Computed values

r²SCAN run on Ba4Cu4Co2O4SeS3 (Amm2, no. 38) (remark: doubtful) finished: enthalpy of formation = -1.52 eV atom⁻¹
LDA run on MgRh4Se8 (F-43m) (remark: doubtful: it includes the strain energy of another functional's geometry) finished: enthalpy of formation = -0.45 eV atom⁻¹
r²SCAN run on TaNi2Al3 (P4/mmm) finished: enthalpy of formation = -0.56 eV atom⁻¹
GGA-PBEsol run on FeRu4Co4Ni (P4/m, no. 83) finished: enthalpy of formation = 0.22 eV atom⁻¹
PET-OMat-S (machine-learned potential) run on K2TiBrCl5 (I4mm, no. 107) finished: enthalpy of formation = -1.91 eV atom⁻¹
HSE run on ScTi3In3 (P63/m) (remark: doubtful: it includes the strain energy of another functional's geometry) finished: enthalpy of formation = -0.21 eV atom⁻¹
r²SCAN-L run on Cu8Al (I4/mmm, no. 139) (remark: doubtful: it includes the strain energy of another functional's geometry) finished: enthalpy of formation = -0.08 eV atom⁻¹
optB88-vdW run on Sc5Co4Cu (P4/mmm, no. 123) (remark: doubtful: it includes the strain energy of another functional's geometry) finished: enthalpy of formation = -0.43 eV atom⁻¹
HSE run on Sr3Pt (P6322) finished: enthalpy of formation = -0.56 eV atom⁻¹
TPSS run on InGaS3 (Cc, no. 9) finished: enthalpy of formation = -0.61 eV atom⁻¹
r²SCAN run on YFe2GeP (I4mm, no. 107) finished: enthalpy of formation = -0.62 eV atom⁻¹
r²SCAN run on Zn3SiGe2P6 (C2, no. 5) finished: enthalpy of formation = -0.29 eV atom⁻¹